Formula & Space group & Case & Method & Remark & Result & experiment \\
\hline
CaSeO4 & I41/a & - & PBEsol & - & mean atomic volume 12.3 A^3/atom & - \\
HfSn2O6 & Cm & - & r2SCAN & without LO-TO splitting & ω_max(Γ) 766 cm^-1 & - \\
BaGaAlS4 & P4/nbm, no. 125 & - & DD-r²SCANH & - & computed band gap 4.70 eV & - \\
ordered Al0.5Sc0.5N & C2/m, no. 12 & -1.5% isotropic strain within the (100) plane & r2SCAN & - & first-shell Al bond distance (max.) 2.158 Å; lattice strain perpendicular to the (100) planes 0.509 % & - \\
In5PSb4 & R3m & -1.5% biaxial strain in the (0001) plane & HISS & - & strain energy 5.136 meV/atom; direction-averaged in-plane stress σip (positive for tension) -1.735 GPa & - \\
dicalcium aluminate & Fmmm, no. 69 & - & SCAN+rVV10 & - & heat of formation -3.41 eV per atom & Ca2Al2O5 (phase not stated): formation enthalpy = -704 kcal/mol (298 K) \\
LiCdSBr & P3m1 & - & PBEsol & doubtful & reciprocal of the direction-averaged inverse hole effective mass 0.424 m_0 & - \\
Pd4Sn & Cmmm, no. 65 & - & PET-OMat-S (machine-learned potential) & - & softest optical mode frequency at q = 0 (negative if unstable) 102.3 cm^-1 & - \\
ZrAl3-type Pd3In & I4/mmm & +1% biaxial strain in the (100) plane & HSE06 & - & density of electronic states g(E) within roughly 0.2 eV on either side of the Fermi level 0.140 states/eV per atom; strain energy 1.908 meV/atom; direction-averaged in-plane stress σip (positive for tension) 1.813 GPa & - \\
LaTeF & P-6m2, no. 187 & - & r2SCAN & - & mean atomic volume 24.3 A^3/atom & - \\
Si5C3Ge2 & I-4m2 & +0.8% biaxial strain in the (001) plane & PET-OMAD-S (machine-learned potential) & - & strain energy 0.678 meV/atom; direction-averaged in-plane stress σip (positive for tension) 0.988 GPa & - \\
Y2Cu2In & Immm, no. 71 & - & PET-OMat-S (machine-learned potential) & without LO-TO splitting & ω_max(Γ) 200 cm^-1 & - \\
ordered VGe0.5Si1.5 & Amm2, no. 38 & - & PBEsol & - & density of electronic states g(E) within roughly 0.2 eV on either side of the Fermi level 0.414 states/eV per atom; polycrystalline shear modulus in the Voigt-Reuss-Hill approximation 132.9 GPa; polycrystalline Young's modulus (Hill) 318.1 GPa; orientationally averaged unscreened plasma frequency 4.685 eV; direction-averaged resistivity scaling figure of merit (ρ0λ) 11.93 10⁻¹⁶ Ω m²; polycrystalline Poisson's ratio ν (Hill average) 0.197 & - \\
Ga5AlP4Sb2 & Pmm2, no. 25 & - & SCAN0 & - & computed band gap 1.76 eV & - \\
GaAl2BN4 & I-4 & at 3 GPa & PBEsol & - & computed direct gap Eg,dir 2.992 eV & - \\
MoRuHg & I4mm & - & HSE06 & - & computed band gap 0.00 eV & - \\
CaZr2Ag2 & I4/mmm, no. 139 & - & r2SCAN & - & heat of formation 0.08 eV per atom & - \\
CuAgIn & Cc, no. 9 & - & HSE06 & doubtful: the cell and its end members may not have kept one structure & Ag2In–Cu2In mixing energy (C2/c endmembers as reference) 18.80 meV/atom & - \\
YCuOTe & P4/nmm, no. 129 & - & PET-OMAD-S (machine-learned potential) & - & mean atomic volume 18.1 A^3/atom & - \\
Ti3CN2 & I4/mmm, no. 139 & - & vdW-DF-C09 & doubtful: it includes the strain energy of another functional's geometry & heat of formation -1.88 eV per atom & - \\
CsTiO6I & P312, no. 149 & -2% isotropic strain within the (0001) plane & r2SCAN & - & softest optical mode frequency at q = 0 (negative if unstable) 54.77 cm^-1; one-third of the trace of the high-frequency dielectric tensor 3.288; long-wavelength index of refraction (isotropic average) 1.813; optical birefringence (extraordinary minus ordinary) -0.316 & - \\
BaPtCu & P-6m2, no. 187 & - & r2SCAN & - & mean atomic volume 24.7 A^3/atom & - \\
ordered PbS0.25Se0.5Te0.25 & R3m, no. 160 & +1.5% isotropic strain within the (11-20) plane & r2SCAN & - & computed band gap 0.81 eV & - \\
Li2CdI4 & I-42m, no. 121 & - & PBEsol & - & mean atomic volume 35.6 A^3/atom & - \\
Sr2CdSi & Amm2, no. 38 & - & PET-OMAD-S (machine-learned potential) & without LO-TO splitting & ω_max(Γ) 231 cm^-1 & - \\
Sn2Si2CGe3 & Amm2 & at 6 GPa & r2SCAN & - & first-shell Ge bond distance (max.) 2.547 Å; volume change -6.549 % & - \\
BaCdTe2 & I-4m2, no. 119 & using the BaCuTe2 cell parameters & WC & - & computed band gap 0.00 eV & - \\
Rb3LuBr6 & R-3, no. 148 & - & SevenNet-0 (machine-learned potential) & - & polycrystalline shear modulus in the Voigt-Reuss-Hill approximation 3.22 GPa; polycrystalline Young's modulus (Hill) 8.91 GPa; c11 18.21 GPa; c12 10.83 GPa; c13 7.81 GPa; c33 23.24 GPa & - \\
ZrRuAl & Cmcm, no. 63 & - & HISS & - & computed band gap 0.00 eV & - \\
LaIrNi & P-6m2 & - & PBEsol & doubtful & ρ(300 K) 39.5 μΩ cm & - \\
K2S2O5 & P21/m, no. 11 & (001)-plane biaxial strain: -2.25%, cell clamped out of plane & PBEsol & - & softest optical mode frequency at q = 0 (negative if unstable) 53.51 cm^-1 & - \\
ordered In0.25Al0.75P0.75As0.25 & P3m1, no. 156 & - & r2SCAN & - & mass per unit volume 3.375 g/cm^3; mean nearest-neighbor separation 2.407 Å; cell parameter a 3.973 Å; lattice constant c 13.09 Å; average Al-site bond length (4 nearest neighbors) 2.418 Å & - \\